Within GGA-PBEsol, Er₂TeS (R-3m) is found to have a density of 8.374 g/cm^3, a nearest-neighbor distance averaged over all atoms of 2.845 Å, a length of lattice vector a of 4.074 Å, a cell length c of 20.45 Å and a mean Er-site bond distance (CN = 3) of 2.781 Å.